Simulation summary

| formula | symmetry | case | functional | remark | result |
|---|---|---|---|---|---|
| α-quartz GeO2 | - | O-site N (NO), charge 0, spin 1/2, about C1 symmetry, nucleus: N with 2 Ge at 1.82 to 1.83 Å, part of the defect and with the most spin | DD-PBE0 on HSE06 geometries | - | isotropic ¹⁴N hyperfine coupling a 28.4 MHz; axial ¹⁴N hyperfine coupling b (A∥ = a + 2b) 41.8 MHz; net spin on the atom (in its Voronoi cell) 0.934 electrons |
| Pb2ZrTiO6 | R3m | interstitial Mo | DD-RSH-CAM | a lower state may be missing; less sure for a partly filled d or f shell; an unsure finite-size correction; this method missed its lab check | transition level above valence band (+6/+4) 1.58 eV; transition level below conduction band (+6/+4) 2.80 eV |
| cyclo[CH(SiCl3)CHCHCHCH] adsorbed on Si-terminated MnP-type RhSi(011) (axes b < a < c) | - | - | detailed balance with unit sticking on optB88-vdW//rev-vdW-DF2 | the same calculation in rev-vdW-DF2 missed its lab check on binding energies | log10 of the desorption rate constant in s⁻¹ (200 °C) 1.3; log10 of the desorption rate constant in s⁻¹ (300 °C) 4.4; log10 of the desorption rate constant in s⁻¹ (400 °C) 6.6 |
| zincblende AlAs | - | Al-site Ni (NiAl) | r²SCAN with HSE06 band edges | this method missed its lab check on levels | zero phonon line (electron capture at charge 0) 1.22 eV; relaxation energy (electron capture at charge 0) 0.21 eV; mean phonon energy (electron capture at charge 0) 34 meV; lower bound on the Huang Rhys factor (electron capture at charge 0) 6.2; classical barrier to nonradiative capture (electron capture at charge 0) 1.19 eV; emission width at 300 K (electron capture at charge 0) 0.26 eV |
| transition state for the gas-phase ligand-exchange reaction MoCl4 + SiH(CH3)3 → MoHCl3 + SiCl(CH3)3 | - | S = 1 pathway | ωB97X-D3(BJ) | - | magnitude of the imaginary frequency 144 cm-1; Mo-Si distance (additional bond between the two reactants) 3.18 Å; Mo-Si Mayer bond order (additional bond between the two reactants) 0.16; total Hirshfeld charge on the first reactant's atoms -0.08 e; net spin population on the first reactant's atoms 1.97 |
| model SiOCH: methylated a-SiO2, 2.8 Si-CH3 nm⁻², 1.4 OH nm⁻² | - | reaction Hacac → acac* + H* (by O-H scission, opening one of the surface's Si-O bonds; Hacac = acetylacetone (enol)), A = 1.45 nm² per cell | r²SCAN+rVV10 | not checked against measurements; one patch of a glass that a learned potential made; the slab may have a lower form | reaction energy (from the separated reactants to the adsorbed products) -1.02 eV |
| reaction AlH2(OSiH3)(g) + e⁻ → AlH(OSiH3)⁻(g) + H(g) | - | - | r²SCAN-D4//ωB97X-D3(BJ) | not checked against measurements | thermochemical threshold energy at 0 K 2.22 eV |
| amorphous TiO2 surface with an OH density of 4.1 nm⁻² | - | reaction Ru(tmm)(CO)3 → Ru(tmm)(CO)2* + CO (Ru(tmm)(CO)3 = tricarbonyl(trimethylenemethane)ruthenium) at a full inhibitor layer of pyridine (bound by pyridine + H* → C5H6N*; 1.4 per nm²), A = 1.46 nm² per cell | HSE06-D3(BJ)//r²SCAN+rVV10 | not checked against measurements; one patch of a glass that a learned potential made; the reference layer relaxed to a lower form; the separated products may be too high | reaction energy (from the separated reactants to the separated products) 0.48 eV |
| GaCaN | P4/nmm | r2SCAN-optimized geometry | r²SCAN + SOC | - | ballistic conductance per area (across the (001) plane) 0.132 ×10¹⁵ S/m²; ballistic conductance per area (across the (100) plane) 0.349 ×10¹⁵ S/m²; ballistic conductance per area (across the (110) plane) 0.363 ×10¹⁵ S/m²; ballistic conductance per area (across the (101) plane) 0.318 ×10¹⁵ S/m²; ballistic conductance per area (across the (111) plane) 0.347 ×10¹⁵ S/m² |
| ZB GaAs | - | As on the Ga site (AsGa), charge 0, atom: Ga with 4 As at 2.45 Å, 4.0 Å from the defect | r2SCAN | - | Bader charge of Ga (ground state) 0.67 e; change in the Bader charge of Ga (from the perfect crystal) 0.00 e |
| bare C54-TiSi2(001) | - | reaction [C4H9S]* + MoCl5 → Cl* + [C4H9S]MoCl4 at a full inhibitor layer of butanethiol (bound by BuSH → C4H9S* + H*; 5.1 per nm²), 1.57 nm² cell | rev-vdW-DF2//r²SCAN+rVV10 | not checked against measurements; from a constrained structure, not a true saddle; other bonds change too; the adsorbed precursor is ionized, so this holds only at about one per cell; the slab has a lower form | activation barrier (from the adsorbed state) 1.55 eV |
| monoclinic HfO2 | P21/c | Hf self-interstitial (Hf_i), charge -1, spin 1/2, about C1 symmetry, nucleus: Hf with 7 O at 2.03 to 2.27 Å, 5.09 Å from the atom with the most spin | HSE06 | - | net spin on the atom (in its Voronoi cell) 0.009 electrons; net d spin on the atom (in its PAW sphere) 0.008 electrons |
| C interstitial within a freestanding 1T-HfS2 monolayer | - | - | HSE06 | the same atoms are lower as another defect; such sites, shapes and spins missed their lab check | net spin moment (charge 0) 0.0 μB; distance from the C atom to its nearest neighbour, S (charge 0) 1.81 Å; Bader charge of the C atom (charge 0) -1.07 e; net spin moment (charge -1) 1 μB; distance from the C atom to its nearest neighbour, S (charge -1) 1.75 Å; Bader charge of the C atom (charge -1) -1.07 e |
| F/ε-TaN(10-11) (atomic adlayer, N-terminated substrate) | - | in-plane cell area 1.12 nm² | rev-vdW-DF2 | the surface itself rearranges; at best metastable in rev-vdW-DF2; lies above a mixture of thinner and denser layers in rev-vdW-DF2; may be far too high, as forms that rebuild the surface were set aside | work function (18.8 per nm²) 6.63 eV; mean Bader charge per adsorbate (18.8 per nm²) -0.62 e |
| F-covered AlN(10-10) at a coverage of 19.4 F atoms/nm², starting from the clean surface | - | removal of one surface atom as AlF3(g), surface area of 0.93 nm² per cell | RPBE//r²SCAN+rVV10 | not checked against measurements; a rebuilt layer, which a real surface needn't reach; an upper bound | removal energy (at the easiest site found, with any ligands taken from the surface) 1.31 eV |
| GaN (wurtzite), Sc content 41.7% of cation sites | - | (0001) film, equibiaxial strain -2%, one SQS realization, cell contents Ga28Sc20N48 | r²SCAN+rVV10 | not checked against measurements | lattice constant a 3.266 Å; lattice constant c 5.305 Å |